At the DFT-PBEsol level, the (001) AgSr2 surface (space group No. 12) (t_film = 15.0 Å) shows a mean distance to the nearest neighbour of 3.093 Å, a distance between the film's outermost nuclei of 13.70 Å and a shortest distance between two atoms of 2.834 Å.
At the DFT-r2SCAN level, the (001) surface of AgCuSb (space group P4/nmm) (12.6 Å film) shows a mean distance to the nearest neighbour of 2.711 Å, a distance between the film's outermost nuclei of 9.855 Å and a shortest distance between two atoms of 2.680 Å.
At the DFT-r2SCAN level, the (11-20) surface of Co3PdNi2 (space group P-6m2) (7.6 Å film) shows a mean distance to the nearest neighbour of 2.402 Å, a distance between the film's outermost nuclei of 7.108 Å and a shortest distance between two atoms of 2.333 Å.
At the DFT-r2SCAN level, the (100) surface of Hg4ZnSe2Te3 (space group Imm2) (4.4 Å film) shows a mean distance to the nearest neighbour of 2.620 Å, a distance between the film's outermost nuclei of 3.014 Å and a shortest distance between two atoms of 2.369 Å.